Simulation summary

| Compound | Case | Theory | Remark | Result |
|---|---|---|---|---|
| Cl_N (inner site) in free-standing monolayer MoSi₂N₄ | - | dielectric-dependent range-separated hybrid r2SCAN | such values missed their lab check | ε(+1/0) − Ev 1.18 eV; Ec − ε(+1/0) 1.67 eV; ε(+1/0) − E_vac -4.84 eV |
| hexagonal BN | substitutional Ta impurity at the B site (TaB) | r2SCAN+rVV10 with HSE06 band edges | spin-orbit coupling matters here, and is left out; less sure for a partly filled d or f shell; a charge may not be stable; the host's gap may be too narrow | ε(-1/-2) − Ev 5.23 eV; Ec − ε(-1/-2) 0.28 eV |